Calculated properties

crystal, symmetry, system, functional, remark, result
Ag2Cr2O7, C2/m, "vanadium on the Cr site, 1 in 6", DFT-r2SCAN, -, lattice constant a 7.378 Å; lattice constant b 9.016 Å; lattice constant c 4.891 Å; mean distance from the doped site to its 4 nearest neighbours 1.719 Å; change in volume per atom -0.333 %
(100)-oriented SrScIn surface, P4/nmm, 9.8 Å film, DFT-r2SCAN, -, mean distance to the nearest neighbour 3.048 Å; distance between the film's outermost nuclei 7.335 Å; shortest distance between two atoms 2.851 Å
Fe2Co3Ni3, P-1, -, EAM (force field), -, volume 11.1 Å³/atom
SrNi4Cu8, I4/mmm, "Co on the Cu site (9-fold site), 3.12% Co", DFT-r2SCAN, -, density of states within about 0.4 eV of the Fermi level 0.605 states/eV per atom; spin polarisation near the Fermi level -12.51 %; largest spin moment on one atom 2.044 μB
Sc6Zn5Sn, -, "(010) film, about 7 Å thick ({110} on the underlying cubic axes), with Lu for the outermost Sc", DFT-PBEsol, -, density of states within about 0.2 eV of the Fermi level 0.788 states/eV per atom
Zr2NbPd, P4/mmm, -, optB88-vdW, doubtful: it includes the strain energy of another functional's geometry, formation energy -0.38 eV/atom
(010)-oriented MnNi5 surface, Cmmm, 20.9 Å film, DFT-HSE06, -, computed band gap 0.00 eV
Cs2Ga2As2O, -, "(110) thin film, about 8 Å thick (on the ordered crystal's own axes), with K for the outermost Cs", TASK, -, ionization potential 3.38 eV
MnB2GeO6, R-3, "Si on the B site, 1 in 8", r2SCAN+rVV10, -, net spin moment of the cell 19 μB; largest spin moment on one atom 4.346 μB
Mn4GaGe3, R3, "neutral vacant Ge site, 32-atom cell", DFT-PBEsol, -, mean outward shift of the defect site's first shell of neighbours -0.036 Å; largest shift of a host atom 0.105 Å
TaMn4Ru, F-43m, "Ni on the Ru site, 1 in 4", DFT-r2SCAN, "doubtful: the average over energy may be far from the value at the Fermi level itself, and can even change the other way", density of states within about 0.4 eV of the Fermi level 1.144 states/eV per atom
Ge2SnSiO8, P-1, -, MACE-MPA-0 (machine-learned potential), -, transverse speed of sound in a polycrystal 4.691 km/s; elastic Debye temperature 721.1 K
TaNi6Ga, P4/mmm, "W on the Ta site, 1 in 4", mBEEF, "doubtful: the average over energy may be far from the value at the Fermi level itself, and can even change the other way", density of states within about 0.4 eV of the Fermi level 0.452 states/eV per atom
CoCuAl4, P3m1, "neutral Al vacancy (next to 12 Al), 24-atom cell", DFT-HSE06, -, density of states within about 0.4 eV of the Fermi level 0.309 states/eV per atom; spin polarisation near the Fermi level -12.67 %; largest spin moment on one atom 1.726 μB
GeSi2N4, P21/m, "In substituting for Si (site 1 of 2), 1 in 8", mBEEF, -, net spin moment of the cell 1 μB; largest spin moment on one atom 0.222 μB
Mg3NiO4, Pm-3m, "Fe on the Ni site, 1 in 8", DFT-PBEsol, "doubtful: the moment doesn't fit the electron count, so bands are partly filled on this k-mesh", net spin moment of the cell 2.414 μB; largest spin moment on one atom 3.302 μB
(100)-oriented MgPtIn4 surface, I4/mcm, 6.9 Å film, DFT-HSE06, doubtful: it includes the strain energy of another functional's geometry, surface energy 0.65 J/m2
1T-ZrTe2, -, "Ti on the Zr site, 1 in 9", rev-vdW-DF2, -, substitution energy 0.65 eV
Zr3TaSe8, -, 2D sheet, HSE12s, -, density of states within about 0.4 eV of the Fermi level 0.284 states/eV per atom
YSc3Cu4, P4/mmm, "Nb on the Sc site (site 3 of 3), 1 in 12", optPBE-vdW, doubtful: it includes the strain energy of another functional's geometry, substitution energy 1.33 eV
ZrGe2N4, R3m, -, DFT-r2SCAN, -, computed widest gap near the Fermi level 1.281 eV; computed gap between filled and empty levels 1.281 eV
Ga4AlP4Sb, Cm, -, SevenNet-l3i5 (machine-learned potential), -, formation energy -0.37 eV/atom
Hf2N, Pnnm, -, PET-OMat-S (machine-learned potential), doubtful: it relaxed to a cell whose proportions differ from the given one's by over 8%, volume 15.5 Å³/atom
Ni7Si, Fm-3m, "Ge substituting for Si, 1 in 4", rVV10, "doubtful: the average over energy may be far from the value at the Fermi level itself, and can even change the other way", spin polarisation near the Fermi level -38.60 %